DFT results

Sn₂PbMg₂Se₂Te₃ in Immm / PET-MAD-S 1.6 (machine-learned potential) (remark: doubtful: the cell and its end members may not have kept one structure) / energy of mixing from Pb3Mg2Se2Te3 and Sn3Mg2Se2Te3 in the Immm structure: 2.812 meV/atom